Calculated properties

With AM05, we obtain for the neutral point defect Al_Li in lithium aluminide (space group I4₁/amd, tetragonal) (biaxially strained by -0.75% in the (001) plane, cell of 32 atoms) an average DOS within approximately ±0.4 eV of the Fermi level of 0.226 states/eV per atom.
Calculations on an isolated sheet of ordered GaTe₀.₅Se₀.₅ with PBE (remark: doubtful) yield a CBM depth below vacuum of 3.72 eV.
Calculations on a neutral Co vacancy (site 3 of 3) in CoNiAl2 (space group Imm2) (24-atom cell) with PBE (remark: doubtful) yield a net μ_spin per cell of 1.422 μ_B.
Calculations on cobalt monoboride (space group Pnma, orthorhombic) with PBEsol (remark: doubtful: the average over energy may be far from the value at the Fermi level itself, and can even change the other way) yield an average DOS within approximately ±0.4 eV of the Fermi level of 0.307 states/eV per atom.